Benchmark for β-alumina (NaAl11O17)

Lattice constant a
- calculated, PBE+D3: 5.62 Å
- calculated, r²SCAN: 5.592 Å
- calculated, BEEF-vdW: 5.658 Å
- calculated, SCAN: 5.584 Å
- calculated, HSEsol: 5.563 Å
- calculated, BLYP: 5.682 Å
- calculated, HSE: 5.59 Å
- calculated, optB88-vdW: 5.636 Å
- calculated, r2SCAN0: 5.56 Å
- calculated, PBE0: 5.59 Å
- calculated, LAK: 5.609 Å
- calculated, GGA-PBE: 5.652 Å
- calculated, GGA-PBEsol: 5.611 Å
- calculated, LDA: 5.559 Å
- lab: 5.6 Å (β-Al2O3)
- lab: 5.58 Å (β-alumina)
- lab: 5.594 Å (β-alumina)

C66
- calculated, HSE: 105 GPa
- calculated, HSE06+D3: 109 GPa
- calculated, revPBE: 90.4 GPa
- calculated, PBE0: 105 GPa
- calculated, r2SCAN0: 113 GPa
- calculated, BEEF-vdW: 93 GPa
- calculated, r2SCANh: 109 GPa
- calculated, revPBE+D3: 98.4 GPa
- calculated, PBE+D3: 97.9 GPa
- calculated, vdW-DF3-opt2: 99.3 GPa
- calculated, vdW-DF-cx: 99.1 GPa
- calculated, optB86b-vdW: 99.1 GPa
- calculated, LAK: 107 GPa
- calculated, rVV10: 93 GPa
- lab: 108 GPa (beta alumina, single crystal, optical interferometry)

C33
- calculated, rev-vdW-DF2: 256 GPa
- calculated, PBE0: 276 GPa
- calculated, vdW-DF3-opt2: 257 GPa
- calculated, HSE: 276 GPa
- calculated, LAK: 278 GPa
- calculated, PBE+D3: 255 GPa
- calculated, MS2: 273 GPa
- calculated, RPBE: 242 GPa
- calculated, optB86b-vdW: 257 GPa
- calculated, revPBE+D3: 255 GPa
- calculated, AM05: 259 GPa
- calculated, revPBE: 244 GPa
- calculated, r2SCAN0: 291 GPa
- calculated, vdW-DF-cx: 258 GPa
- lab: 245 GPa (beta alumina, single crystal, inelastic neutron scattering)